DFT results

When Al12ZnY4 in Im-3m is calculated with r2SCAN, the elastic stiffness constant C11 is 130 GPa, the elastic stiffness constant C12 is 48.2 GPa and the elastic stiffness constant C44 is 51.2 GPa. We ran r2SCAN on Hf2Mo2C3 in C2/m and found that its mean atomic volume is 12.7 Å³/atom. When C18H32N8O6PtS4 in P-1 is calculated with r2SCAN+rVV10, the C 2p orbital occupancy per atom is 2.5, the centroid of the occupied C 2p PDOS (E_VBM = 0) is -5.88 eV, the O 2p orbital occupancy per atom is 4.6, the centroid of the occupied O 2p PDOS (E_VBM = 0) is -3.83 eV, the S 3p orbital occupancy per atom is 4.3 and the centroid of the occupied S 3p PDOS (E_VBM = 0) is -2.60 eV. We ran r2SCAN+rVV10 on Rb2CuO2Cl4 in I4/mmm and found that its enthalpy of formation is -1.31 eV/atom. When KAu4In6 in P-6m2 is calculated with r2SCAN, the enthalpy of formation is -0.34 eV/atom. When Ga2AuRh2 in P4/mbm is calculated with r2SCAN, the Vzz(Rh) is -5.47 ×10²¹ V/m², the asymmetry parameter η of the Rh EFG tensor is 0.26, the Vzz(Ga) is -3.96 ×10²¹ V/m², the asymmetry parameter η of the Ga EFG tensor is 0.46, the absolute value of eQV_zz/h at the gallium nucleus is 16.4 MHz and the highest zero-field quadrupole resonance frequency of the Ga nuclei is 8.48 MHz. We ran r2SCAN on Ba2HfRuO6 in Fm-3m and found that its mean atomic volume is 13.6 Å³/atom. When Mo2Cr2LaSr3O12 in Pm is calculated with HSE06, the theoretical energy band gap is 0.67 eV. When RhNb5Ta4 in P4/mmm is calculated with r2SCAN, the density of electronic states at εF is 1.09 per eV per atom. When ZnCuPtPd in F-43m is calculated with r2SCAN, the L* value is 81, the colour parameter a* is -1, the b* is 5 and the metric chroma C*ab is 6. When KRhNpSe3 in P21/m is calculated with HSE06, the theoretical energy band gap is 0.00 eV. We ran r2SCAN+rVV10 on Ba5As2O2 in Ima2 and found that its elastic stiffness constant C11 is 62.3 GPa, its elastic stiffness constant C12 is 37.0 GPa, its elastic stiffness constant C13 is 31.0 GPa, its elastic stiffness constant C22 is 60.7 GPa, its elastic stiffness constant C23 is 32.0 GPa and its elastic stiffness constant C33 is 64.0 GPa.